crystal & space group & case & method & remark & result \\
\hline
Cr3Si & Pm-3n & - & optB88-vdW & - & DOS near E$_{F}$ (about ±0.2 eV) 0.710 states/eV per atom \\
MoMnFeAl & P4mm & (100)-plane biaxial strain: +3.6%, cell clamped out of plane & MS1 & - & DOS near E$_{F}$ (about ±0.2 eV) 0.358 states/eV per atom; average v$_{F}$ 2.690 10⁵ m/s; energy relative to the unstrained structure 48.50 meV per atom; direction-averaged in-plane stress σ$_{ip}$ (positive for tension) 15.55 GPa \\
TaF$_{2}$Cl$_{2}$ & P2/c & external pressure of 4.5 GPa & vdW-DF2 & - & DOS near E$_{F}$ (about ±0.2 eV) 0.713 states/eV per atom \\
HfInS & P4/nmm & - & r2SCAN+rVV10 & - & DOS near E$_{F}$ (about ±0.2 eV) 0.344 states/eV per atom \\
Sc$_{2}$CSe & P6$_{3}$/mmc & - & mBEEF & - & DOS near E$_{F}$ (about ±0.2 eV) 0.039 states/eV per atom \\
ZrTaSi & P4/nmm & - & TPSS & doubtful & DOS near E$_{F}$ (about ±0.2 eV) 0.389 states/eV per atom \\
Y$_{3}$InN & Pm$\bar{3}$m & same cell size and shape as Sc$_{3}$InN & HSE06 & - & DOS near E$_{F}$ (about ±0.2 eV) 0.262 states/eV per atom \\
Ir$_{3}$Zn & Pmmm & - & rev-vdW-DF2 & - & DOS near E$_{F}$ (about ±0.2 eV) 0.879 states/eV per atom; average v$_{F}$ 3.626 10⁵ m/s \\